Within HSE06, La4PtAu2Pb in Cm, monoclinic (remark: doubtful: it includes the strain energy of another functional's geometry) is found to have a formation energy of -0.9 eV/atom.
Within PET-OMAD-S (machine-learned potential), ZrRh5In4 in P4/mmm is found to have a formation energy of -0.5 eV/atom.
Within LDA+SOC, Ca2IrZn6 in P-3m1, trigonal is found to have a formation energy of -0.3 eV/atom.
Within LDA, WAlO4 in Pmmm, orthorhombic (remark: doubtful: it includes the strain energy of another functional's geometry) is found to have a formation energy of -2.7 eV/atom.